{"formula": "BiSe2", "sg": "C2/m", "case": "holes", "xc": "HSE06+SOC", "thermopower at 600 K for a doping level of 1e+18 cm⁻³ [μV/K]": 676, "thermopower at 600 K for a doping level of 1e+19 cm⁻³ [μV/K]": 479, "thermopower at 600 K for a doping level of 1e+20 cm⁻³ [μV/K]": 294, "thermopower at 600 K for a doping level of 1e+21 cm⁻³ [μV/K]": 137}
{"formula": "AgMg₂InSe₄", "sg": "Cm", "case": "electrons", "xc": "HSE06+SOC", "thermopower at 600 K for a doping level of 1e+18 cm⁻³ [μV/K]": -357, "thermopower at 600 K for a doping level of 1e+19 cm⁻³ [μV/K]": -174, "thermopower at 600 K for a doping level of 1e+20 cm⁻³ [μV/K]": -56}
{"formula": "SrNb₄O₁₁", "sg": "P6₃22", "case": "holes", "xc": "r²SCAN+SOC", "thermopower at 600 K for a doping level of 1e+18 cm⁻³ [μV/K]": 780, "thermopower at 600 K for a doping level of 1e+19 cm⁻³ [μV/K]": 582, "thermopower at 600 K for a doping level of 1e+20 cm⁻³ [μV/K]": 386, "thermopower at 600 K for a doping level of 1e+21 cm⁻³ [μV/K]": 200}
{"formula": "CdMoTeO₆", "sg": "P4̄2₁m", "case": "electrons", "xc": "r²SCAN+SOC", "thermopower at 600 K for a doping level of 1e+18 cm⁻³ [μV/K]": -769, "thermopower at 600 K for a doping level of 1e+19 cm⁻³ [μV/K]": -570, "thermopower at 600 K for a doping level of 1e+20 cm⁻³ [μV/K]": -372, "thermopower at 600 K for a doping level of 1e+21 cm⁻³ [μV/K]": -176}
{"formula": "tetragonal PbTiO₃", "case": "electrons", "xc": "r²SCAN+SOC", "thermopower at 600 K for a doping level of 1e+18 cm⁻³ [μV/K]": -670, "thermopower at 600 K for a doping level of 1e+19 cm⁻³ [μV/K]": -471, "thermopower at 600 K for a doping level of 1e+20 cm⁻³ [μV/K]": -273, "thermopower at 600 K for a doping level of 1e+21 cm⁻³ [μV/K]": -87}
{"formula": "Pb₂VO₂F₅", "sg": "P1̄", "case": "holes", "xc": "r²SCAN+SOC", "thermopower at 600 K for a doping level of 1e+18 cm⁻³ [μV/K]": 727, "thermopower at 600 K for a doping level of 1e+19 cm⁻³ [μV/K]": 528, "thermopower at 600 K for a doping level of 1e+20 cm⁻³ [μV/K]": 331, "thermopower at 600 K for a doping level of 1e+21 cm⁻³ [μV/K]": 138}
{"formula": "ErAgPb", "sg": "P-62m", "case": "electrons", "xc": "hybrid DFT (HSE06)", "thermopower at 600 K for a doping level of 1e+18 cm⁻³ [μV/K]": -12, "thermopower at 600 K for a doping level of 1e+19 cm⁻³ [μV/K]": -12, "thermopower at 600 K for a doping level of 1e+20 cm⁻³ [μV/K]": -15, "thermopower at 600 K for a doping level of 1e+21 cm⁻³ [μV/K]": -14}
{"formula": "Cd2Os(CN)6", "sg": "P-31m", "case": "holes", "xc": "r²SCAN+SOC", "thermopower at 600 K for a doping level of 1e+18 cm⁻³ [μV/K]": 658, "thermopower at 600 K for a doping level of 1e+19 cm⁻³ [μV/K]": 460, "thermopower at 600 K for a doping level of 1e+20 cm⁻³ [μV/K]": 270, "thermopower at 600 K for a doping level of 1e+21 cm⁻³ [μV/K]": 116}
{"formula": "ZnAl₂Se₃S", "sg": "P1", "case": "electrons", "xc": "HSE06+SOC", "thermopower at 600 K for a doping level of 1e+18 cm⁻³ [μV/K]": -412, "thermopower at 600 K for a doping level of 1e+19 cm⁻³ [μV/K]": -224, "thermopower at 600 K for a doping level of 1e+20 cm⁻³ [μV/K]": -106}
{"formula": "SnSe₂", "sg": "Fd3̄m", "case": "electrons", "xc": "HSE06+SOC", "thermopower at 600 K for a doping level of 1e+18 cm⁻³ [μV/K]": -545, "thermopower at 600 K for a doping level of 1e+19 cm⁻³ [μV/K]": -349, "thermopower at 600 K for a doping level of 1e+20 cm⁻³ [μV/K]": -166, "thermopower at 600 K for a doping level of 1e+21 cm⁻³ [μV/K]": -46}
{"formula": "CuGeSiP₃", "sg": "Cm", "case": "electrons", "xc": "r²SCAN+SOC", "remark": "The undoped crystal's own electrons and holes change the coefficient by 10 μV/K or more up to 10²⁰ per cm³ at 300 K, up to 10²⁰ at 600 K and up to 10²⁰ at 900 K, and the second set's often at heavier doping and lower temperature too. Those values hang on the overlap, and on giving electrons and holes the same relaxation time. r2SCAN can close a real gap. HSE06 gives these bands a gap of 0.37 eV", "thermopower at 600 K for a doping level of 1e+18 cm⁻³ [μV/K]": -28, "thermopower at 600 K for a doping level of 1e+19 cm⁻³ [μV/K]": -34, "thermopower at 600 K for a doping level of 1e+20 cm⁻³ [μV/K]": -88, "thermopower at 600 K for a doping level of 1e+21 cm⁻³ [μV/K]": -79}
{"formula": "CaVSbO₆", "sg": "P3̄1c", "case": "electrons", "xc": "r²SCAN+SOC", "thermopower at 600 K for a doping level of 1e+18 cm⁻³ [μV/K]": -671, "thermopower at 600 K for a doping level of 1e+19 cm⁻³ [μV/K]": -473, "thermopower at 600 K for a doping level of 1e+20 cm⁻³ [μV/K]": -277, "thermopower at 600 K for a doping level of 1e+21 cm⁻³ [μV/K]": -100}